| Formula | System | Theory | Remark | Transition-state energy referenced to the reactants at infinite separation [eV] | Transition-state destabilization by the inhibitor (positive if raised), inhibited minus uninhibited surface at their respective best sites [eV] |
|---|---|---|---|---|---|
| methylated amorphous SiO<sub>2</sub> with 2.8 Si-CH<sub>3</sub>/nm² and 1.4 OH/nm² (model of SiOCH) | reaction O-H* + Ru(PhEt)(Et-chd) → O-Ru(PhEt)(Et-chd·H)* (Ru(PhEt)(Et-chd) = (1-ethyl-1,4-cyclohexadiene)(ethylbenzene)ruthenium) at a full inhibitor layer of (dimethylamino)trimethylsilane (bound by SiMe3(NMe2) + H* → SiC3H9* + C2H7N; 0.7 per nm²), 1.45 nm² cell | r2SCAN+rVV10 | not checked against measurements; a spectator ligand has slipped on or left its metal; one patch of a glass that a learned potential made; the slab may have a lower form | 1.35 | 0.86 |